DFT results

| Crystal | Space group | Method | Remark | Elastic constant C44 [GPa] | Poisson's ratio (Hill average) |
|---|---|---|---|---|---|
| ZrTi2Mo | P4/mmm | EAM (force field) | doubtful: it relaxed to a cell whose proportions differ from the given one's by over 8% | 86.57 | 0.340 |